{"compound": "Ba2As2Se5", "space_group": "P2_1", "method": "r2SCAN meta-GGA", "net spin moment [μB per atom]": 0.00}
{"compound": "Mn6AgGeN2", "space_group": "P4/mmm", "method": "r2SCAN meta-GGA", "net spin moment [μB per atom]": 0.00}
{"compound": "Y3PdGe3", "space_group": "C2/m", "method": "r2SCAN meta-GGA", "net spin moment [μB per atom]": 0.00}
{"compound": "Pt3Ag2", "space_group": "R-3m", "method": "BEEF-vdW", "net spin moment [μB per atom]": 0.00}
{"compound": "CaGaAlSe4", "space_group": "P4/nbm", "method": "r2SCAN meta-GGA", "net spin moment [μB per atom]": 0.00}
{"compound": "ScPd5Sn", "space_group": "P4/mmm", "method": "r2SCAN+rVV10", "net spin moment [μB per atom]": 0.00}
{"compound": "Ag2GeSeS2", "space_group": "Cmc2_1", "method": "HSE06+D3", "net spin moment [μB per atom]": 0.00}
{"compound": "Sr2Si5N8", "space_group": "Pmn2_1", "method": "r2SCANh", "net spin moment [μB per atom]": 0.00}
{"compound": "Ba2ZnAs2", "space_group": "Ibam", "method": "r2SCAN meta-GGA", "net spin moment [μB per atom]": 0.00}
{"compound": "PrAsTe", "space_group": "Pnma", "method": "r2SCAN meta-GGA", "remark": "4f moments left out", "net spin moment [μB per atom]": 0.00}
{"compound": "cristobalite-type BAsO4", "space_group": "I-4", "method": "HSE06 hybrid DFT", "net spin moment [μB per atom]": 0.00}
{"compound": "scheelite-type ScVO4", "method": "r2SCAN meta-GGA", "net spin moment [μB per atom]": 0.00}